r2SCAN predicts that triclinic Mg$_{3}$Zn$_{16}$AlO(OH)$_{20}$F$_{19}$ in P1 has a theoretical density of 4.38 g cm⁻³, an energy relative to the most stable decomposition products of 19 meV atom⁻¹ and a crystal binding energy relative to isolated atoms of 3.90 eV atom⁻¹.

r2SCAN gives orthorhombic YSb(BF$_{4}$)$_{2}$F$_{6}$ in C222$_{1}$ a theoretical density of 2.72 g cm⁻³, an energy relative to the most stable decomposition products of 17 meV atom⁻¹ and a crystal binding energy relative to isolated atoms of 4.88 eV atom⁻¹.

r2SCAN gives cubic NbNi$_{6}$As in Pm$\bar{3}$m a theoretical density of 9.25 g cm⁻³, an energy relative to the most stable decomposition products of 89 meV atom⁻¹, a crystal binding energy relative to isolated atoms of 4.80 eV atom⁻¹ and an electronic DOS g(E$_{F}$) of 0.83 per eV per atom.

r2SCAN predicts that orthorhombic Rh$_{2}$Mo$_{3}$O$_{12}$ in Pbcn has a theoretical density of 4.14 g cm⁻³, an energy relative to the most stable decomposition products of 11 meV atom⁻¹ and a crystal binding energy relative to isolated atoms of 5.36 eV atom⁻¹.

r2SCAN gives trigonal La$_{6}$SnGe$_{2}$S$_{14}$ in P3 a theoretical density of 4.59 g cm⁻³, an energy relative to the most stable decomposition products of 20 meV atom⁻¹ and a crystal binding energy relative to isolated atoms of 5.11 eV atom⁻¹.

r2SCAN gives trigonal Ce$_{4}$Os$_{7}$ in P$\bar{3}$m1 a theoretical density of 14.48 g cm⁻³, an energy relative to the most stable decomposition products of 170 meV atom⁻¹, a crystal binding energy relative to isolated atoms of 6.68 eV atom⁻¹ and an electronic DOS g(E$_{F}$) of 1.30 per eV per atom.

r²SCAN+rVV10 predicts that orthorhombic Ta$_{10}$As$_{3}$Se$_{2}$ in Cmme has a theoretical density of 13.44 g cm⁻³, a crystal binding energy relative to isolated atoms of 7.01 eV atom⁻¹ and an electronic DOS g(E$_{F}$) of 0.34 per eV per atom.

r2SCAN gives HfPt2CdAs2 in I-42d a theoretical density of 11.54 g cm⁻³, an energy relative to the most stable decomposition products of 122 meV atom⁻¹, a crystal binding energy relative to isolated atoms of 4.74 eV atom⁻¹ and an electronic DOS g(E$_{F}$) of 0.10 per eV per atom.

r2SCAN gives Ca6Cu23 in Fm-3m a theoretical density of 6.34 g cm⁻³, an energy relative to the most stable decomposition products of 44 meV atom⁻¹, a crystal binding energy relative to isolated atoms of 3.59 eV atom⁻¹ and an electronic DOS g(E$_{F}$) of 0.36 per eV per atom.

r2SCAN predicts that rhombohedral Fe$_{2}$Pd$_{3}$ in R$\bar{3}$m has a theoretical density of 10.21 g cm⁻³, an energy relative to the most stable decomposition products of 69 meV atom⁻¹, a crystal binding energy relative to isolated atoms of 4.40 eV atom⁻¹ and an electronic DOS g(E$_{F}$) of 0.66 per eV per atom.

r2SCAN predicts that trigonal NiCuGa$_{3}$ in P3m1 has a theoretical density of 7.79 g cm⁻³, an energy relative to the most stable decomposition products of 3 meV atom⁻¹, a crystal binding energy relative to isolated atoms of 3.67 eV atom⁻¹ and an electronic DOS g(E$_{F}$) of 0.19 per eV per atom.

r2SCAN gives hexagonal CsSc$_{15}$Zr$_{6}$B$_{24}$Sb$_{6}$N$_{6}$ in P$\bar{6}$2m a theoretical density of 4.95 g cm⁻³, an energy relative to the most stable decomposition products of 69 meV atom⁻¹, a crystal binding energy relative to isolated atoms of 6.11 eV atom⁻¹ and an electronic DOS g(E$_{F}$) of 0.23 per eV per atom.

r²SCAN+rVV10 predicts that Co2SbTe in P-6m2 has a theoretical density of 8.45 g cm⁻³, an energy relative to the most stable decomposition products of 116 meV atom⁻¹, a crystal binding energy relative to isolated atoms of 3.82 eV atom⁻¹ and an electronic DOS g(E$_{F}$) of 0.52 per eV per atom.

r2SCAN gives cubic Fe$_{2}$In$_{2}$O$_{7}$ in Fd$\bar{3}$m a theoretical density of 6.70 g cm⁻³, an energy relative to the most stable decomposition products of 16 meV atom⁻¹ and a crystal binding energy relative to isolated atoms of 4.69 eV atom⁻¹.

r2SCAN predicts that trigonal PdPt$_{4}$Ag$_{5}$F$_{2}$ in P$\bar{3}$m1 has a theoretical density of 13.63 g cm⁻³, an energy relative to the most stable decomposition products of 66 meV atom⁻¹, a crystal binding energy relative to isolated atoms of 3.96 eV atom⁻¹ and an electronic DOS g(E$_{F}$) of 0.53 per eV per atom.

r²SCAN+rVV10 predicts that hexagonal Ta$_{9}$S$_{16}$ in P6$_{3}$mc has a theoretical density of 7.64 g cm⁻³, an energy relative to the most stable decomposition products of 59 meV atom⁻¹, a crystal binding energy relative to isolated atoms of 6.17 eV atom⁻¹ and an electronic DOS g(E$_{F}$) of 0.37 per eV per atom.

r2SCAN predicts that triclinic Be$_{2}$Si$_{2}$SbAs$_{3}$ in P1 has a theoretical density of 4.31 g cm⁻³, an energy relative to the most stable decomposition products of 30 meV atom⁻¹ and a crystal binding energy relative to isolated atoms of 3.70 eV atom⁻¹.

r2SCAN gives Li3BN2 in P42/mnm a theoretical density of 1.78 g cm⁻³, an energy relative to the most stable decomposition products of -200 meV atom⁻¹ and a crystal binding energy relative to isolated atoms of 4.37 eV atom⁻¹. Measurements on Li3BN2 (α, tetragonal, P42212) find a density of 1.75 g/cm³ (experimental density).

r²SCAN+rVV10 gives cubic K$_{4}$YSb$_{3}$Te$_{8}$ in P4$_{3}$32 a theoretical density of 4.87 g cm⁻³ and a crystal binding energy relative to isolated atoms of 3.13 eV atom⁻¹.

r2SCAN predicts that hexagonal BaRu$_{2}$Al$_{9}$ in P6/mmm has a theoretical density of 4.17 g cm⁻³, an energy relative to the most stable decomposition products of 36 meV atom⁻¹, a crystal binding energy relative to isolated atoms of 4.39 eV atom⁻¹ and an electronic DOS g(E$_{F}$) of 0.39 per eV per atom.

r2SCAN predicts that tetragonal K$_{3}$AuO$_{2}$ in P4$_{1}$2$_{1}$2 has a theoretical density of 4.49 g cm⁻³, an energy relative to the most stable decomposition products of -101 meV atom⁻¹ and a crystal binding energy relative to isolated atoms of 3.11 eV atom⁻¹.

r²SCAN+rVV10 gives tetragonal YMgInS$_{4}$ in P4$_{1}$22 a theoretical density of 3.62 g cm⁻³, an energy relative to the most stable decomposition products of 37 meV atom⁻¹ and a crystal binding energy relative to isolated atoms of 4.61 eV atom⁻¹.

r²SCAN+U predicts that cubic V$_{4}$Si$_{3}$O$_{16}$ in I$\bar{4}$3d has a theoretical density of 2.08 g cm⁻³ and an energy relative to the most stable decomposition products of 49 meV atom⁻¹.

r2SCAN gives tetragonal TlTi$_{2}$OTe$_{2}$ in P4/mmm a theoretical density of 6.71 g cm⁻³, an energy relative to the most stable decomposition products of -11 meV atom⁻¹, a crystal binding energy relative to isolated atoms of 4.54 eV atom⁻¹ and an electronic DOS g(E$_{F}$) of 0.18 per eV per atom.

r2SCAN gives orthorhombic BaCu$_{2}$Te$_{2}$ in Pnma a theoretical density of 6.66 g cm⁻³, an energy relative to the most stable decomposition products of 27 meV atom⁻¹ and a crystal binding energy relative to isolated atoms of 3.74 eV atom⁻¹.

r2SCAN predicts that trigonal CrRhTe$_{2}$ in P$\bar{3}$m1 has a theoretical density of 7.93 g cm⁻³, an energy relative to the most stable decomposition products of 96 meV atom⁻¹, a crystal binding energy relative to isolated atoms of 3.68 eV atom⁻¹ and an electronic DOS g(E$_{F}$) of 0.62 per eV per atom.

r²SCAN+rVV10 predicts that Na2Au in I4/mcm has a theoretical density of 5.50 g cm⁻³, an energy relative to the most stable decomposition products of -8 meV atom⁻¹, a crystal binding energy relative to isolated atoms of 2.26 eV atom⁻¹ and an electronic DOS g(E$_{F}$) of 0.29 per eV per atom.

r2SCAN gives Ir5Ge in C2/m a theoretical density of 20.09 g cm⁻³, an energy relative to the most stable decomposition products of 194 meV atom⁻¹, a crystal binding energy relative to isolated atoms of 6.50 eV atom⁻¹ and an electronic DOS g(E$_{F}$) of 0.76 per eV per atom.

r2SCAN gives hexagonal Ti$_{7}$MoN$_{8}$ in P6$_{3}$/mmc a theoretical density of 5.91 g cm⁻³, an energy relative to the most stable decomposition products of 44 meV atom⁻¹, a crystal binding energy relative to isolated atoms of 6.52 eV atom⁻¹ and an electronic DOS g(E$_{F}$) of 0.46 per eV per atom.

r²SCAN+rVV10 gives monoclinic La$_{4}$Pd$_{2}$ThTe$_{8}$ in Pm a theoretical density of 7.04 g cm⁻³, an energy relative to the most stable decomposition products of 58 meV atom⁻¹ and a crystal binding energy relative to isolated atoms of 5.00 eV atom⁻¹.

r²SCAN+rVV10 predicts that ScRuCuTe in F-43m has a theoretical density of 8.56 g cm⁻³, an energy relative to the most stable decomposition products of 507 meV atom⁻¹, a crystal binding energy relative to isolated atoms of 4.59 eV atom⁻¹ and an electronic DOS g(E$_{F}$) of 0.32 per eV per atom.

r²SCAN+U predicts that triclinic Lu$_{3}$CuO$_{6}$ in P$\bar{1}$ has a theoretical density of 9.32 g cm⁻³ and an energy relative to the most stable decomposition products of 34 meV atom⁻¹.